Simulation summary

1. unsupported 8-cation-layer HfO2 (-101) slab cleaved from the monoclinic P21/c phase, 3 H2O(ads) per side per cell, cell area 35 Å²: PBEsol on r²SCAN+rVV10 geometries (remark: not checked against measurements; sensitive to the arrangement of H) absolute difference in E_vac between the top and bottom surfaces 0.07 eV
2. unsupported 8-cation-layer Hf0.5Zr0.5O2 (011) slab cleaved from the monoclinic P21/c phase, Hf planes alternating with Zr planes, H2O coverage: 4 per 38 Å² cell on each face: r²SCAN+rVV10 (remark: not checked against measurements; some molecules are loosely bound and turn easily; sensitive to the arrangement of H) absolute difference in E_vac between the top and bottom surfaces 0.05 eV, ionization potential change ΔI compared with the bare slab (bulk valence band top to vacuum level, both faces averaged) -1.03 eV
3. a free-standing (100) film of 6 cation layers cut from antipolar orthorhombic (Pbca) ZrO2, indexed on a 10.1 × 5.3 × 5.1 Å cell, with 1 H2O taken up on each face per 27 Å² cell: PBEsol on r²SCAN+rVV10 geometries (remark: not checked against measurements; sensitive to the arrangement of H) absolute difference in E_vac between the top and bottom surfaces 0.00 eV